1. orthorhombic Ti2TaB4 (Immm): DFT-r2SCAN elastic modulus c11 614 GPa, elastic modulus c12 137 GPa, elastic modulus c13 75.7 GPa, elastic modulus c22 478 GPa, elastic modulus c23 129 GPa, elastic modulus c33 544 GPa
2. Mg2FeIrO6 (R3): r2SCAN+U elastic modulus c15 8.4 GPa
3. orthorhombic Y2Pt2Cu (Immm): DFT-r2SCAN elastic modulus c44 20.3 GPa, elastic modulus c55 19.2 GPa, elastic modulus c66 60.3 GPa
4. YMnFeB2 (I-4m2): DFT-r2SCAN elastic modulus c11 235 GPa, elastic modulus c12 125 GPa, elastic modulus c13 68.1 GPa, elastic modulus c33 174 GPa, elastic modulus c44 110 GPa, elastic modulus c66 150 GPa